| Crystal | Space group | System | Method | Remark | A_iso(⁶⁹Ga) [MHz] | Ga-69 dipolar hyperfine constant A_dip (A∥ = A_iso + 2A_dip) [MHz] |
|---|---|---|---|---|---|---|
| wurtzite GaN | P63mc | Fe on Ga's site next to interstitial Li, charge 0, spin 2, about Cs symmetry, nucleus: Ga with 4 N at 1.92 to 2.00 Å and 1 Li at 2.36 Å, 3.39 Å from the atom with the most spin, mean of 2 alike | PBEsol on HSE06 geometries | the isotropic part lacks core polarization | 7.32 | 0.65 |